Simulation summary

Formula; Symmetry; System; Method; Remark; Result
Cu24Sn3RuW4S32; I-42m; -; r²SCAN; -; magnetic moment per atom 0.00 μB/atom
ScV3O9; C2/c; -; r²SCAN; -; formation energy from the elements -2.79 eV atom⁻¹
FeGaAl; I4mm; -; r²SCAN; -; "ρ_calc 6.53 g/cm3; formation energy ΔEcp relative to the most competing phases 68 meV atom⁻¹; cohesive energy Ec 3.82 eV atom⁻¹; density of states at the Fermi level 0.03 per eV per atom"
ZnNi3La2; R-3m, rhombohedral; -; revTPSS; -; cell volume per atom 16.8 Å^3/atom
ordered AgIn0.5Ga0.5O2; P2/m, monoclinic; -; HISS; -; "theoretical HISS band gap 2.49 eV; theoretical difference between the lowest direct and fundamental band gaps (E_dir − Eg) in HISS 0.12 eV"
IrAgS2; R-3m, rhombohedral; -; HSE06 with spin-orbit coupling where it matters, averaged at 300 K, over all directions; -; avg. mh* at the HSE06 level 0.92 m0
MoNb2(211) slab; I4/mmm, tetragonal; -; r²SCAN; -; γ_surf 2.82 J/m²
LuMgCuAs2; P3m1; (0001) surface; r²SCAN; may be polar; γ_surf 0.83 J/m²
BaTeS3(011) slab; Pnma, orthorhombic; -; RPBE; relaxed again to a volume 12% larger than its try's; H adsorption energy (RPBE) 0.51 eV
Bi5InHg2(31-2) slab; Cm, monoclinic; -; r2SCAN+rVV10; perhaps lowered by a distortion; γ_surf 0.40 J/m²
Bi3SbTe6; P21/m; interstitial Se; the study of a defect in HSE06 (with r2SCAN+rVV10's lattice and size correction); -; "HSE06 donor charge transition level below the conduction band minimum 0.67 eV; deepest defect level from the nearest band edge (HSE06) 0.29 eV"
ordered Bi2Te1.5S1.5(11-20) slab; R3m, rhombohedral; -; r2SCAN+rVV10; -; γ_surf 0.60 J/m²
Rb2SiS3; C2/m, monoclinic; -; evGW0 from r2SCAN; -; minimum vertical QP gap in eigenvalue-only self-consistent GW with fixed W (evGW0) 5.51 eV
Cu4Li3Si2; P-3m1, trigonal; -; r²SCAN; -; "Wulff shape elongation 1; flatness of the crystal's equilibrium form 1.55; area fraction of the dominant facet family in the Wulff shape 40 %; mean specific surface energy of the Wulff polyhedron 0.90 J/m²; formation energy of a 5 nm nanoparticle -0.120 eV atom⁻¹; sphericity Ψ of the equilibrium particle shape 0.87"
GaHfPd2; P6_3/mmc, hexagonal; -; r²SCAN; -; cell volume per atom 16.8 Å^3/atom
Sn16Be15MnP32(121) slab; P-4, tetragonal; -; r²SCAN; may be polar; γ_surf 1.03 J/m²